First-principles data

compound & symmetry & functional & theoretical band-gap energy [eV] \\
\hline
SiGe$_3$C$_2$O$_4$ & No. 5 & optB88-vdW & 1.6 \\